Calculations on Al on the In site in ZrIr2In (space group I4/mmm, No. 139) (site fraction 1/8) with r2SCAN yield a unit-cell parameter a of 4.321 Å, a cell length c of 7.256 Å, a ⟨dNN⟩ (dopant site, 12-fold coordination) of 2.847 Å and a relative change in volume per atom of -0.904 %.